* Sn_3/1T-HfS$_2$ (monolayer), most stable configuration found, no reaction with the surface: rev-vdW-DF2 (remark: the same calculation in r2SCAN+rVV10 missed its lab check; the program warned about an electronic state) cohesive energy per atom of the adsorbed cluster, including its bonding to the surface, vs. free atoms (positive = bound) 2.48 eV